Simulation summary

## orthorhombic CrAs₂ (#58), all spins aligned parallel
GGA-PBEsol results
net magnetic moment μ: 0.67 Bohr magnetons per atom

## rhombohedral Co₃Ni₂AgIn₂ (#160)
HSE results
net magnetic moment μ: 0.93 Bohr magnetons per atom

## orthorhombic TaTiCo₂ (#47), Pmmm-ordered
r²SCAN results
net magnetic moment μ: 0.69 Bohr magnetons per atom

## Nb3Mn5Co3Zn (P3m1)
GGA-PBEsol results
net magnetic moment μ: 0.09 Bohr magnetons per atom